Formula, Space group, Theory, Result
Li2LaCeS4, P2/m, DFT-r2SCAN, DOS effective mass md* of the conduction band 0.81 mₑ; NC (300 K) 1.8e+19 cm^-3; energy difference from the first conduction band to the next with the same spin 0.02 eV; E_CBM(opposite spin) − E_CBM 0.11 eV; hole mass 44 mₑ; density of states effective mass of holes 15 mₑ
CsAgBr2, P4/nmm, r2SCAN + spin-orbit coupling, valence-band spin splitting 0.00 meV; α (VB spin splitting) 0.00 eV Å; spin splitting of the conduction band 0.00 meV; conduction-band spin-splitting coefficient α 0.00 eV Å
Pt2AgAu, C2/m, DFT-r2SCAN, theoretical bandgap energy 0.00 eV
Cs2KNp2S7, I4/mmm, r2SCAN+rVV10, formation enthalpy -1.44 eV atom⁻¹